Simulation summary

crystal	space group	functional	calculated electronic band gap [eV]
GaHgI	P3m1	r2SCAN+rVV10	0.00